DFT results

rhombohedral BaTiO₃(112̄0) contacted by cubic LaRh₂(100)
functional: r²SCAN+rVV10 with HSE06 band edges
remark: this method failed a lab check: a barrier's change between two metals on one substrate
electron barrier: 0.217 eV
hole barrier: 3.45 eV

Fm-3m Ag(111) on R-3m NiCl2(0001)
functional: r²SCAN+rVV10 with HSE06 band edges
remark: this method failed a lab check: a barrier's change between two metals on one substrate
electron barrier: 1.18 eV
hole barrier: 3.05 eV

rhombohedral Al₂O₃(011̄2) contacted by monoclinic Nb₂Se₃(101̄)
functional: r²SCAN+rVV10 with HSE06 band edges
remark: this method failed a lab check: a barrier's change between two metals on one substrate
electron barrier: 4.89 eV
hole barrier: 3.30 eV

Mg on top of BP(001)
functional: r²SCAN with HSE06 band edges
remark: this method failed a lab check: a barrier's change between two contacts on one III–V crystal; this method failed a lab check: a barrier's change between two nitrides or other such compounds on Si or Ge
electron barrier: 0.646 eV
hole barrier: 1.30 eV